First-principles data

formula & symmetry & case & functional & remark & ballistic conductance normalised by that of the bare film for the same transport direction \\
\hline
Co & P63/mmc & free-standing 0.79 nm thick (0001) film, 4 atomic layers, with 9.6 H atoms/nm² adsorbed in an ordered layer on the top face, 300 K, current along [1-100] & r2SCAN on rescaled PBEsol geometries & not checked against measurements; for the clean film: a lower magnetic state may have been missed & 0.887 \\
TaP & I41md & free-standing 1.14 nm thick (001) film, 8 atomic layers, unlike faces with the top one Ta-terminated, with 9 Cl atoms/nm² adsorbed in an ordered layer on the top face, 300 K, current along the more conductive in-plane <100> axis & PBEsol on rescaled r2SCAN geometries & not checked against measurements; for the clean film: functionals differ widely on its moments & 0.676 \\